LAK on r2SCAN geometries predicts that an O atom (bonded to 1 In, 1 Ga and 1 Zn; 3.73 Å from the defect) at interstitial H (charge +1; as a hydroxyl; nearest metals Ga at 2.4 Å, In at 2.6 Å, In at 2.8 Å, Zn at 2.9 Å and Ga at 3.1 Å) in melt-quenched amorphous InGaZnO₄ (quench rate 270 K/ps) (remark: such values missed their lab check; a learned potential made the glass) has an electric quadrupole coupling constant C_Q of the O-17 nucleus of -3.41 MHz.